Within HSE06 ΔSCF on r2SCAN+rVV10 geometries, a Hf atom (bonded to 4 Cl, and to 2 O of the surface) of intact adsorbed HfCl4 on pristine monoclinic HfO₂(-111) (adsorbed at a surface density of 0.76 × 10¹⁴ per cm²) (remark: its lab check passed, but had no case like this; partly dissociated, with a bond stretched by over 18%; its calibration, in a metal, may not carry over; less sure for a transition metal in a compound) is found to have a core-level Hf 4f7/2 binding energy (from the vacuum level of the adsorbate-free surface, calibrated to one measured line) of 22.35 eV.